LaSeS5 [P1] was studied in r²SCAN+rVV10, where its calculated density equals 3.49 g/cm^3, its formation energy with respect to competing phases equals 208 meV/atom and its atomisation energy per atom equals 3.92 eV atom⁻¹.
Within r2SCAN meta-GGA, Sr₄Ag₃Cd [Pmm2, #25] is found to have a calculated density of 5.00 g/cm^3, a formation energy with respect to competing phases of 6 meV/atom, an atomisation energy per atom of 2.40 eV atom⁻¹ and a total DOS at the Fermi energy of 0.57 per eV per atom.
Y₂Zr₃Ge₄ [Pnma, #62] was studied in r²SCAN+rVV10, where its calculated density equals 6.56 g/cm^3, its formation energy with respect to competing phases equals 9 meV/atom, its atomisation energy per atom equals 5.76 eV atom⁻¹ and its total DOS at the Fermi energy equals 0.57 per eV per atom.
Within r²SCAN+U, CrVMoO₇ [P-1, #2] is found to have a calculated density of 3.70 g/cm^3 and a formation energy with respect to competing phases of 5 meV/atom.
Within r²SCAN+rVV10, RbCo4Sb12 [Im-3] is found to have a calculated density of 7.76 g/cm^3, a formation energy with respect to competing phases of 13 meV/atom, an atomisation energy per atom of 3.35 eV atom⁻¹ and a total DOS at the Fermi energy of 0.21 per eV per atom.
Within HSE06 hybrid DFT, Ba₃ZrNb₂O₉ [P-3m1, #164] is found to have a calculated density of 6.60 g/cm^3 and a formation energy with respect to competing phases of 19 meV/atom.
Hf₂Ta₂Rh [I4/mmm, #139] was studied in r2SCAN meta-GGA, where its calculated density equals 14.91 g/cm^3, its formation energy with respect to competing phases equals 18 meV/atom, its atomisation energy per atom equals 7.19 eV atom⁻¹ and its total DOS at the Fermi energy equals 0.93 per eV per atom.
Within r²SCAN+rVV10, cryolite-type Na₃NiF₆ is found to have a calculated density of 3.40 g/cm^3, a formation energy with respect to competing phases of 0 meV/atom and an atomisation energy per atom of 4.00 eV atom⁻¹.
ordered LiBr₀.₅Cl₀.₅ [P3m1, #156] was studied in r2SCAN meta-GGA, where its calculated density equals 2.36 g/cm^3, its formation energy with respect to competing phases equals 8 meV/atom and its atomisation energy per atom equals 3.34 eV atom⁻¹.
Pt₃Sn₂ [Pnma, #62] was studied in r2SCAN meta-GGA, where its calculated density equals 14.57 g/cm^3, its formation energy with respect to competing phases equals 83 meV/atom, its atomisation energy per atom equals 5.12 eV atom⁻¹ and its total DOS at the Fermi energy equals 0.28 per eV per atom.
Within r2SCAN meta-GGA, Ta₂VOs [Fm-3m, #225] is found to have a calculated density of 15.95 g/cm^3, a formation energy with respect to competing phases of 9 meV/atom, an atomisation energy per atom of 7.56 eV atom⁻¹ and a total DOS at the Fermi energy of 0.45 per eV per atom.
Within r²SCAN+rVV10, SrZrTeO6 [P312] is found to have a calculated density of 5.06 g/cm^3, a formation energy with respect to competing phases of 33 meV/atom and an atomisation energy per atom of 5.64 eV atom⁻¹.
α-TeO₂ was studied in r2SCAN meta-GGA, where its calculated density equals 5.86 g/cm^3, its formation energy with respect to competing phases equals -63 meV/atom and its atomisation energy per atom equals 3.71 eV atom⁻¹. As measured, it has a density of 6 g/cm³ (paratellurite, 293 K) and a cohesive energy of 3.57 eV per atom (heats of formation).
Sr2CdIn3 [P3m1] was studied in r²SCAN+rVV10, where its calculated density equals 5.99 g/cm^3, its formation energy with respect to competing phases equals 28 meV/atom, its atomisation energy per atom equals 2.74 eV atom⁻¹ and its total DOS at the Fermi energy equals 0.52 per eV per atom.
Within DFT (PBEsol), 6H-perovskite Ba₃MgIr₂O₉ is found to have a calculated density of 8.03 g/cm^3, a formation energy with respect to competing phases of -6 meV/atom and a total DOS at the Fermi energy of 0.47 per eV per atom.
Within r2SCAN meta-GGA, Ag2MgSiTe4 [I-4] is found to have a calculated density of 5.17 g/cm^3, a formation energy with respect to competing phases of 6 meV/atom and an atomisation energy per atom of 2.99 eV atom⁻¹.